DFT results

With WC, we obtain for GaP [R-3m] (remark: doubtful: it includes the strain energy of another functional's geometry) a formation energy of -0.3 eV atom⁻¹. In experiments on GaP (cubic, F-43m), the formation enthalpy is -102 kJ/mol.